Calculated properties

According to DFT-PBEsol, InAlO3 [R3] (+2.25% biaxial strain in the (0001) plane) has an atomic volume of 11 Å^3/atom.

According to DFT-PBE, Ta3W4Ag [Pm] (under an applied pressure of 15 GPa) has a lattice parameter along the a axis of 2.712 Å, a cell length b of 4.557 Å, a c-axis length of 10.44 Å, a density of 17.92 g/cm3, a mean nearest-neighbour (NN) spacing of 2.703 Å and a d_min(Ta–first shell) of 2.712 Å.

According to HSE06@PBE, InAl4BN6 [Cm] (under an applied pressure of 3 GPa) has a calculated lowest direct bandgap of 3.560 eV.

According to MACE-MPA-0+D3(BJ) (machine-learned potential), Sr2ZrSnO6 [Amm2] (remark: without LO-TO splitting) has a highest optical phonon frequency at Γ of 762 1/cm.

At the DFT (LDA) level, Er2CuAl3 [R-3m] shows a DOS near EF (about ±0.2 eV) of 3.932 states/eV per atom, an electron spin polarization in an energy window around EF of -86.67 % and a maximum spin magnetic moment on a single atom of 2.400 μ_B.

According to GFN1-xTB (tight binding), Al4SbAs3 [P-43m] has a lowest optical phonon frequency at Γ (imaginary shown as negative) of 10.64 1/cm.

At the DFT-PBEsol level, Sc2AlN3 [R3] shows an atomic volume of 12 Å^3/atom.

At the DFT-PBEsol level, Li2CoMnO4 [I-4m2] shows a lattice parameter along the a axis of 3.970 Å, a c-axis length of 8.198 Å, a density of 4.928 g/cm3 and a mean nearest-neighbour (NN) spacing of 1.923 Å.